compound, symmetry, theory, volume per atom [Å3/atom]
intermetallic SrLaZnIn, #216, HSE06, 30.4
GeSi4C5, I-4, GFN1-xTB (tight binding), 11.5